Calculated properties

| Crystal | Symmetry | System | Method | Remark | Result |
|---|---|---|---|---|---|
| tetragonal Zr₂VNiGe₂ | P4̄m2 | - | DFT-PBEsol | - | D_calc 7.525 g cm⁻³; mean nearest-neighbor separation 2.584 Å; unit-cell edge length a 3.762 Å; unit cell dimension c 6.821 Å; average nearest-neighbor distance at the 8-coordinate Ni site 2.582 Å |
| hexagonal AuCuFe₂O₄ | P6̄m2 | - | SCAN+rVV10 | doubtful: it includes the strain energy of another functional's geometry | formation energy -1.19 eV atom⁻¹ |
| tetragonal CuAgB₂Se₄ | I4̄ | - | BEEF-vdW | - | formation energy -0.04 eV atom⁻¹ |
| orthorhombic Ba₂Ru₄As₃P | Amm2 | - | DFT-HSE06 | - | calculated electronic band gap 0.00 eV |
| orthorhombic OsP₄ | C222₁ | - | r2SCAN+rVV10 | - | directionally averaged hole effective mass (harmonic mean) 0.362 mₑ |
| rhombohedral SnTe₂ | R3̄m | under 2 GPa | r2SCAN+rVV10 | - | density of states within about 0.2 eV of the Fermi energy 0.360 states/eV per atom |
| monoclinic LaCO | C2/m | - | DFT-PBEsol | - | unit-cell edge length a 7.013 Å; cell length b 3.966 Å; unit cell dimension c 7.262 Å; D_calc 5.516 g cm⁻³; mean nearest-neighbor separation 2.008 Å; lattice parameter β (conventional cell) 95.61 degrees |
| triclinic C₄H₈N₂O₂Se | P1̄ | -3% strain applied along the [010] axis | PET-MAD-S 1.6+D3(BJ) (machine-learned potential) | - | atomic volume 9.6 Å^3/atom |
| cubic HgAt | Fm3̄m | - | HLE17 | - | calculated electronic band gap 0.00 eV |
| LaInMgTeSe2 | Pm | - | SOGGA | doubtful: it includes the strain energy of another functional's geometry | formation energy -1.03 eV atom⁻¹ |
| rhombohedral InGa₄Al₂Sb₇ | R3m | - | DFT-PBEsol | - | atomic volume 29.7 Å^3/atom |
| Ti2Ru7 | Fmmm | +0.5% uniaxial strain along [001] | DFT-r2SCAN | - | unit-cell edge length a 4.644 Å; cell length b 9.016 Å; unit cell dimension c 12.53 Å; D_calc 10.17 g cm⁻³; mean nearest-neighbor separation 2.506 Å; shortest Ti–neighbor distance in the first coordination shell 2.739 Å |
| monoclinic PdPt₂Ni₄ | C2/m | - | DFT-HSE06 | - | density of states within about 0.2 eV of the Fermi energy 0.345 states/eV per atom; spin polarisation near the Fermi level -25.01 %; max. atomic spin moment ms 1.080 Bohr magnetons |
| trigonal HfSn₂SSe₅ | P3m1 | +1.5% uniaxial deformation along [11̄00], cell otherwise fixed | rev-vdW-DF2 | - | electron effective mass 0.41 mₑ |
| trigonal CsKTeSe | P3m1 | +2.4% uniaxial deformation along [112̄0], cell otherwise fixed | DFT-r2SCAN | - | electron effective mass 0.37 mₑ |
| tetragonal Ni₃Al | I4/mmm | - | EAM (force field) | - | atomic volume 12.1 Å^3/atom |